Computed values

Compound, Symmetry, System, Theory, Remark, Result
AP-stacked bilayer HfS₂ along the sliding path from AbC AcB to AbC BaC, -, "at +4% biaxial strain, sites lettered from the bottom, anions in capitals", optB86b-vdW, not checked against measurements; sensitive to the choice of valence shells, interlayer binding energy E_b 19.28 meV Å⁻²; barrier height along the sliding path 13.05 meV per unit cell; energy barrier per unit area for interlayer sliding 1.067 meV Å⁻²; maximum interlayer shear stress 247 MPa
orthorhombic V₃PN, Cmcm, -, r²SCAN + Boltzmann transport, this method missed its lab check; the mean free path is too short for Boltzmann transport to be reliable, "phonon-limited electrical resistivity along a at 295 K 59.9 μΩ·cm; electrical resistivity due to phonon scattering at 295 K, current along b 91.8 μΩ·cm; ρ_c(295 K), phonon-limited 50.5 μΩ·cm; direction-averaged phonon-limited resistivity at 295 K 63.3 μΩ·cm"
monoclinic HfO2, P21/c, interstitial Co, r²SCAN with HSE06 band edges, a lower state may be missing; a charge may not be stable; the carriers may be the host's own; a further charge may be stable, highest stable charge q 4 e
bare TiN(100), -, "MoCl5 adsorbed on a full inhibitor layer of acetic acid (bound by AcOH → C2H3O2* + ½ H2; 5.6 per nm²), 1.78 nm² cell", transition-state theory on r²SCAN+rVV10, "not checked against measurements; each molecule is taken to wait as the bound ion; the adsorbed precursor is ionized, so this holds only at about one per cell; with estimated vibrations", Arrhenius parameter E_a of molecular desorption at 400 °C 1.91 eV; base-10 logarithm of the Arrhenius A factor for non-dissociative desorption in s⁻¹ at 400 °C 16.8; log10 of the rate coefficient for molecular desorption in s⁻¹ at 250 °C -1.6; log10 of the rate coefficient for molecular desorption in s⁻¹ at 400 °C 2.6; log10 of the rate coefficient for molecular desorption in s⁻¹ at 550 °C 5.2
gas-phase dissociative electron attachment e⁻ + V(iPr)Cl3 → VCl3 + iPr⁻, -, -, PBE0-D3(BJ)//ωB97X-D3(BJ), not checked against measurements, thermochemical threshold at 0 K 1.98 eV
low quartz (SiO₂), -, "B_{Si}-P_{Si} complex, charge 0, C1 symmetry, local vibrational mode: the 2nd highest of 6", DFT-r2SCAN, "its lab check passed, but had no case like this", ω_harm 1321 cm^-1; harmonic vibrational frequency with the defect's ¹¹B replaced by ¹⁰B 1353 cm^-1
gaseous HfCpCl2, -, name: dichloro(cyclopentadienyl)hafnium, ωB97M-V without VV10//ωB97X-D3(BJ), not checked against measurements, electronic contribution to the mean static polarizability 17.7 Å3
gas-phase dissociative electron attachment e⁻ + Bi(OMe) → Bi⁻ + OCH3, -, -, B2GP-PLYP-D3(BJ)//ωB97X-D3(BJ), not checked against measurements, thermochemical threshold at 0 K 1.20 eV